First-principles data

| Crystal | Space group | Case | Method | Remark | Result |
|---|---|---|---|---|---|
| potassium tantalate (KTaO3) | C2/m, no. 12 | neutral V_O center (site 2 of 3), 30-atom cell | r2SCAN+rVV10 | - | total spin moment ms of the cell 2 μ_B |
| ZnBi2MnO6 | R3 | neutral O vacancy (3-fold site), 30-atom cell | r2SCAN+rVV10 | - | total spin moment ms of the cell 9 μ_B; largest on-site spin moment 3.161 μ_B |
| zinc blende cadmium sulfide | - | Ge_S center, 1 in 16 | r2SCAN+rVV10 | - | total spin moment ms of the cell 2 μ_B; largest on-site spin moment 0.512 μ_B |
| MgGa2SnN4 | Pm | neutral Mg-on-Sn antisite, 32-atom cell | MS-PBEl | doubtful: the moment doesn't fit the electron count, so bands are partly filled on this k-mesh | total spin moment ms of the cell 1.835 μ_B; largest on-site spin moment 0.535 μ_B |
| strontium orthogermanate (Sr2GeO4) | P2_1/m, no. 11 | neutral F_i center, 28-atom cell | DFT-PBEsol | - | total spin moment ms of the cell 1 μ_B; largest on-site spin moment 0.291 μ_B |
| chalcopyrite silver aluminum selenide | - | Co_Al center, 6.25% Co | DFT-PBEsol | doubtful: the moment doesn't fit the electron count, so bands are partly filled on this k-mesh | total spin moment ms of the cell 3.848 μ_B; largest on-site spin moment 2.230 μ_B |
| InCr3VTe8 | R3m, no. 160 | neutral Vac_Te center (next to 2 Cr, 1 In and 1 V), 26-atom cell | HSE12 | - | total spin moment ms of the cell 20.19 μ_B; largest on-site spin moment 3.559 μ_B |
| BaZnCO3F2 | P6_3/m, no. 176 | B_C center, 25% B | DFT (LDA) | - | total spin moment ms of the cell 0.995 μ_B; largest on-site spin moment 0.162 μ_B |
| Ba2BiTaO6 | R-3, no. 148 | Pb_Bi center, 1 in 4 | DFT (LDA) | doubtful | total spin moment ms of the cell 0.406 μ_B; largest on-site spin moment 0.100 μ_B |
| aluminum tetraoxycarbide (Al4CO4) | Cmc2_1, no. 36 | Pb_Al center (site 3 of 3), 6.25% Pb | optB88-vdW | - | total spin moment ms of the cell 1 μ_B; largest on-site spin moment 0.269 μ_B |
| MgCdI4 | R-3m | Cu substituting for Cd, 1 in 4 | PBEsol+D3 | - | total spin moment ms of the cell 1 μ_B; largest on-site spin moment 0.307 μ_B |
| CsVI3 | P6_3/mmc, no. 194 | neutral Vac_I center, 30-atom cell | DFT-r2SCAN | not the ground state | total spin moment ms of the cell 19 μ_B; largest on-site spin moment 3.011 μ_B |
| Al2B6N5P3 | P3m1 | S substituting for P (site 1 of 3), 8.33% S | DFT-PBEsol | doubtful | total spin moment ms of the cell 0.213 μ_B; largest on-site spin moment 0.003 μ_B |
| Cs4FeO3 | P-1, no. 2 | Ga_Fe center, 1 in 4 | DFT-PBEsol | - | total spin moment ms of the cell 13 μ_B; largest on-site spin moment 3.023 μ_B |
| 2H-vanadium diselenide | P6_3/mmc, no. 194 | neutral H_i center, 24-atom cell | N12 | doubtful: the moment doesn't fit the electron count, so bands are partly filled on this k-mesh | total spin moment ms of the cell 3.521 μ_B; largest on-site spin moment 0.725 μ_B |
| Sc3PdAg3O8 | C2/m, no. 12 | neutral V_Sc center (site 1 of 2), 30-atom cell | r2SCAN+rVV10 | - | total spin moment ms of the cell 2.999 μ_B; largest on-site spin moment 0.341 μ_B |